## Hf1 O5 W1 (Pm, monoclinic), neutral Wᵢ, supercell size: 28 atoms, reference: pure elements
PW91 results
remark: doubtful: it includes the strain energy of another functional's geometry
energy of formation: 1.85 eV

## RuSe2 (Pa-3), (001) surface, 5.9 Å film
HSE06@PBE results
electron affinity (EA): 4.19 eV

## ordered AlP₀.₅Sb₀.₅ (R3m, rhombohedral), (11-20) face, film thickness 8.2 Å
rSCAN results
electron affinity (EA): 4.31 eV

## Sc6GaTe2 (P-62m), neutral Te-on-Sc antisite (12-fold site), 27-atom cell, from the pure elements
DFT (PBEsol) results
energy of formation: 0.12 eV